Computed values

Q: What does PBE0-D3(BJ)/SMD//B3LYP-D4 give for H3PO4-mediated Si–N bond scission in the SiCN model cluster SiF3-NHSi(CH3)3 in water (extra explicit waters: 3, etchant: 1 M, mechanism: associative) (remark: this method missed its lab check)?
A: The ΔG of the reactant complex vs. separated reactants (25 °C) is 27.8 kJ mol⁻¹, the Gibbs free energy of the first intermediate (adduct) relative to the separated reactants at 25 °C is 13.7 kJ mol⁻¹, the Gibbs energy ΔG of transition state 2 (transfer of hydrogen) relative to the infinitely separated reactants at 25 °C is 15.8 kJ mol⁻¹, the ΔG(IM2) relative to isolated reactants (adduct, T = 25 °C) is -13.7 kJ mol⁻¹, the Gibbs energy of the third activated complex (Si-O bond forming) minus the summed Gibbs energies of the individual reactants at 25 °C is 10.7 kJ mol⁻¹ and the Gibbs energy of the third reaction intermediate (adduct) minus the summed Gibbs energies of the individual reactants at 25 °C is -31.6 kJ mol⁻¹.

Task: estimate the RPBE on rescaled r2SCAN geometries result for a substrate-free layer, 0.94 nm thick, parallel to the (112) plane of Al3Hf [I4/mmm] (D022 structure, 4 atomic planes, 300 K, transport direction [1-10]) (remark: not checked against measurements).
Answer: ballistic conductance per unit width at E − EF = -0.2 eV 4.61 G₀/nm, ballistic conductance per unit width at E − EF = -0.1 eV 5.06 G₀/nm, ballistic conductance per unit width at E − EF = +0.1 eV 4.36 G₀/nm and ballistic conductance per unit width at E − EF = +0.2 eV 4.31 G₀/nm

Q: What does HSE06 give for Au on Si's site next to In on Si's site in diamond cubic Si [Fd-3m] (charge 0, spin 1, about C3v symmetry, nucleus: Si with 3 Si at 2.34 to 2.36 Å and 1 Au at 2.40 Å, 2.4 Å from the atom with the most spin, mean of 3 alike) (remark: the ground state is unsure; the isotropic part lacks core polarization)?
A: The ²⁹Si isotropic hyperfine coupling constant is -36.8 MHz and the anisotropic part b of the silicon-29 hyperfine interaction (where A∥ = a + 2b) is -15.1 MHz.

Task: estimate the RPBE result for an individual W adatom on Rh(111) at +3% (tensile) in-plane biaxial strain (remark: not checked against measurements).
Answer: ΔE_hop, easy direction 0.433 eV